Computed values

With optB86b-vdW, we obtain for hexagonal Ta₂NbMoSe₈ (P-6m2, no. 187) a N(E) within ~0.4 eV of E_F of 0.552 states/eV per atom.
Calculations on ZrNbSn (I4/mmm) with HSE06 yield a N(E) within ~0.4 eV of E_F of 0.453 states/eV per atom.
Calculations on gallium on the aluminum site (Ga_Al) (site 2 of 2) in trigonal Ag₃CuAl₂ (P3m1, no. 156) (site fraction 1/8) with LDA yield a N(E) within ~0.4 eV of E_F of 0.291 states/eV per atom.
With r2SCAN+D3(BJ)-ATM+SOC, we obtain for ruthenium on the tin site (Ru_Sn) in cubic Ta₃Sn (Pm-3n, no. 223) (site fraction 1/8) a N(E) within ~0.4 eV of E_F of 0.878 states/eV per atom.
With HSE06, we obtain for Co5B2P (Fmmm) a N(E) within ~0.4 eV of E_F of 0.193 states/eV per atom, a spin polarization P close to the Fermi level of -5.29 % and a maximum atom-resolved spin moment of 1.670 Bohr magnetons.
With r2SCAN, we obtain for cobalt on the copper site (Co_Cu) (next to 6 Cu, 3 Ni and 3 Pt) in rhombohedral PtNi₂Cu₄ (R3m, no. 160) (Co doping level: 6.25%) a N(E) within ~0.4 eV of E_F of 0.709 states/eV per atom, a spin polarization P close to the Fermi level of -42.91 %, a total spin magnetic moment of the cell of 4.966 Bohr magnetons and a maximum atom-resolved spin moment of 2.002 Bohr magnetons.
Calculations on Cr3GaC2 (P63/mmc) with PBEsol yield a N(E) within ~0.4 eV of E_F of 0.980 states/eV per atom, a spin polarization P close to the Fermi level of 7.57 % and a maximum atom-resolved spin moment of 0.671 Bohr magnetons.
Calculations on triclinic Au₄In₁₀Bi (P-1, no. 2) with r2SCAN yield a N(E) within ~0.4 eV of E_F of 0.346 states/eV per atom.
With PBEsol, we obtain for orthorhombic TiWAs₂ (Pmc2₁, no. 26) a N(E) within ~0.4 eV of E_F of 0.436 states/eV per atom.
With OFR2, we obtain for vanadium on the manganese site in cubic MnRhCoGa (F-43m, no. 216) (site fraction 1/8) a N(E) within ~0.4 eV of E_F of 0.442 states/eV per atom, a spin polarization P close to the Fermi level of 64.94 %, a total spin magnetic moment of the cell of 30.55 Bohr magnetons and a maximum atom-resolved spin moment of 3.238 Bohr magnetons.
With r2SCAN, we obtain for tetragonal GdCu₂O₄ (I4₁/a, no. 88) a N(E) within ~0.4 eV of E_F of 0.228 states/eV per atom, a spin polarization P close to the Fermi level of 88.49 % and a maximum atom-resolved spin moment of 6.957 Bohr magnetons.
Calculations on a neutral Zn-on-Mg antisite (site 1 of 3) in Mg7Zn (P-6m2) (48-atom cell) with LDA (remark: doubtful) yield a N(E) within ~0.4 eV of E_F of 0.330 states/eV per atom.
With AM05, we obtain for copper on the rhodium site (Cu_Rh) (site 2 of 2) in tetragonal VRh₆Al (P4/mmm, no. 123) (site fraction 1/24) a N(E) within ~0.4 eV of E_F of 0.850 states/eV per atom.
With r2SCAN+SOC, we obtain for a neutral missing niobium atom (v_Nb) in tetragonal NbWMo₂ (P4/mmm, no. 123) (32-site supercell) a N(E) within ~0.4 eV of E_F of 0.612 states/eV per atom.
With HSE06, we obtain for tetragonal Hf₅SnSb₂ (I4/mcm, no. 140) a N(E) within ~0.4 eV of E_F of 0.546 states/eV per atom.
With r2SCAN, we obtain for tetragonal Fe₈Al₇Pt (I4/mmm, no. 139) (dopants on nearby sites) a N(E) within ~0.4 eV of E_F of 0.745 states/eV per atom, a spin polarization P close to the Fermi level of -49.41 %, a total spin magnetic moment of the cell of 33.72 Bohr magnetons and a maximum atom-resolved spin moment of 2.524 Bohr magnetons.